Formula  Space group  Method  Result
Y2S2Se  Immm  GGA-PBEsol  G_H 26.15 GPa; Young's modulus (Voigt–Reuss–Hill average) 67.54 GPa; isotropic Poisson ratio (VRH) 0.291; longitudinal wave speed c_L in a polycrystal 4.715 km/s; transverse sound velocity v_t of the polycrystalline aggregate 2.559 km/s
TlNiF6  R-3  PET-OMat-S (machine-learned potential)  G_H 23.77 GPa; Young's modulus (Voigt–Reuss–Hill average) 56.82 GPa; elastic tensor component C11 59.50 GPa; elastic tensor component C12 -2.21 GPa; elastic tensor component C13 28.57 GPa; elastic tensor component C33 72.93 GPa